First-principles data

According to PBEsol at r2SCAN's lattice, a V_Te-H_i pair in CdTe (charge -1, C2v symmetry, local vibrational mode: the 2nd highest of 3, a bend or wag of H across its bonds to Cd and Cd) (remark: the cell may be too small) has a harmonic wavenumber for a supercell of 64 lattice sites with single-k-point sampling of 541 cm^-1.
According to DFT (PBEsol), the band of the Si-O stretch of OH bonded to Si (mixed with the bend of OH bonded to Si; motion of the slab's own bonds; 6 modes per cell) at the reacting site before the step O-H* + SiMe3(OEt) → O-SiMe2(OEt)* + CH4 on (101) surface of α-cristobalite SiO2 with 4.9 Q³ silanols/nm² (1.6 nm² supercell) (remark: such values missed their lab check in r2SCAN+rVV10) has an intensity-weighted average harmonic wavenumber of 906 cm^-1.
At the rev-vdW-DF2 level, the band of the antisymmetric deformation of CH3 bonded to Si (6 modes per cell) at the reacting site after the step O-H* + SiMe3(NMe2) → O-SiMe3* + HNMe2 on InGaZnO4 (amorphous, surface OH: 6.9 nm⁻²) (1.2 nm² supercell) (remark: such values missed their lab check in r2SCAN+rVV10; one small patch, and a learned potential made the glass; the product may have lower forms) shows an intensity-weighted average harmonic wavenumber of 1406 cm^-1.
According to rev-vdW-DF2, the band of the skeletal bend at CH bonded to two C and two Mo (mixed with the skeletal bend at C bonded to two C and two Mo; the higher in wavenumber of 2 such; one mode per cell) at the reacting site after the step C5H5* → C5H4* + H* (earlier: Cp is adsorbed alone) on bare (110)-oriented Mo (1.1 nm² supercell) (remark: such values missed their lab check in r2SCAN+rVV10; the product may have lower forms) has a harmonic vibrational frequency of 611 cm^-1.
According to DFT (r2SCAN), a C_Si-C_Si pair in 3C-SiC (3C polytype, charge +2, Cs symmetry, local vibrational mode: the 5th highest of 6, mostly of atoms other than the defect's C and C, in a phonon gap) (remark: its lab check passed, but had no case like this; the structure may be metastable in r2SCAN) has a harmonic frequency of 697 cm^-1.
At the r2SCAN+rVV10 level, a loss peak (mostly the scissor of NH2 bonded to Si) in the infrared difference spectrum (after less before, reacting groups only, field normal to the surface, 20 cm-1 line width) of the step N-H* + SiPh(OMe)3 → N-SiPh(OMe)2* + MeOH on β-Si3N4(0001) covered with NH2 (6.0 nm⁻²) and NH (6.0 nm⁻²) (1.5 nm² supercell) (remark: such values missed their lab check in r2SCAN+rVV10; the product may have lower forms) shows a harmonic vibrational frequency of 1534 cm^-1.
According to r2SCAN+rVV10, the band of the skeletal bend at C bonded to Co, O and three Ru (one mode per cell) at the reacting site after the step CoCp(CO)2 → Co(C5H5)(CO)* + CO* on bare Ru(0001) (1.0 nm² cell) (remark: such values missed their lab check in r2SCAN+rVV10; the product may have lower forms) has a harmonic vibrational frequency of 330 cm^-1 and a harmonic wavenumber after deuteration (H → D) of 327 cm^-1.
According to PBEsol at r2SCAN's lattice, a B_Be-B_Be pair in wurtzite BeO (charge 0, C1 symmetry, local vibrational mode: the highest of 2, mainly a stretch of O-B) (remark: its lab check passed, but had no case like this) has a harmonic frequency of 1176 cm^-1.
According to DFT (r2SCAN), a Hf_La-N_O pair in hexagonal La2O3 (charge -2, at a 4-fold site of O, C1 but nearly Cs symmetry, local vibrational mode: the 2nd highest of 2, mainly a stretch of Hf-N) (remark: its lab check passed, but had no case like this; may lie within the host's longitudinal optical band) has a harmonic frequency of 568 cm^-1 and a harmonic LVM frequency (defect nitrogen as ¹⁵N instead of ¹⁴N) of 564 cm^-1.
According to RPBE at r2SCAN's lattice, a Ti_Hf-O_i pair in ferroelectric orthorhombic HfO2 (charge +2, at a 3-fold site of O, C1 symmetry, local vibrational mode: the highest of 2, mainly a stretch of O-O) (remark: its lab check passed, but had no case like this) has a harmonic frequency of 890 cm^-1.
According to rev-vdW-DF2, the band of the W-Cl stretch of Cl bonded to W (one mode per cell) at the reacting site after the step WCl5 → WCl4* + Cl* on bare (111)-oriented Rh (1.0 nm² supercell) (remark: such values missed their lab check in r2SCAN+rVV10; the product may have lower forms) has a harmonic vibrational frequency of 359 cm^-1.
At the DFT (PBEsol) level, the band of the O-H stretch of hydrogen-bonded OH bonded to two Al (the lower in wavenumber of 2 such; one mode per cell) at the reacting site after the step O-H* + (O)2MoF4* → (O)3MoF3* + HF (earlier: MoF6 binds at O-H and loses F as HF, then the grafted group loses F as HF to another O-H) on hydroxylated α-Al2O3(0001) with a bridging OH density of 15.3 nm⁻² (1.4 nm² supercell) (remark: such values missed their lab check in r2SCAN+rVV10; the product may have lower forms) shows a harmonic vibrational frequency of 3331 cm^-1.